Calculated properties

With r2SCAN on HSE06 geometries, we obtain for the B-Mn pair (B_Ga–Mn_Ga) in hexagonal GaN (charge +1, spin 3/2, about C1 symmetry, nucleus: N with 1 Mn at 1.88 Å and 3 Ga at 2.00 to 2.01 Å, 1.88 Å from the atom with the most spin) (remark: in a test radical the isotropic part was over 25% off the all-electron value) an isotropic ¹⁴N hyperfine coupling a of -2.09 MHz and an axial ¹⁴N hyperfine coupling b (A∥ = a + 2b) of -1.82 MHz.

Calculations on dissociation of adsorbed HCl into adsorbed Cl and H on Si-terminated NiSi2(111) precovered with 10.4 Si per nm² (in-plane cell area 1.15 nm²) with optB88-vdW//rev-vdW-DF2 (remark: not checked against measurements) yield a reaction energy (each species adsorbed separately) of -1.66 eV.

With r2SCAN+rVV10, we obtain for a loss peak (mostly the O-H stretch of weakly hydrogen-bonded OH bonded to Si; the higher in wavenumber of 2 such) in the infrared difference spectrum (after less before, reacting groups only, field normal to the surface, 20 cm-1 line width) of the step O-SiMe3* + ZrCl4 → O-ZrCl3* + SiMe3Cl (earlier: SiMe3(NMe2) binds at O-H and loses NMe2 as HNMe2) on α-cristobalite SiO2(101) with 4.9 single silanols per nm² (1.6 nm² cell) (remark: such values missed their lab check in r2SCAN+rVV10; the product may have lower forms) a harmonic wavenumber of 3744 cm-1.

Calculations on gaseous CBrI3 (name: bromotriiodomethane) with binary-encounter-Bethe (BEB) theory on G0W0 levels//ωB97X-D3(BJ) (remark: not checked against measurements) yield an electron energy at the peak of the ionization cross section of 56 eV.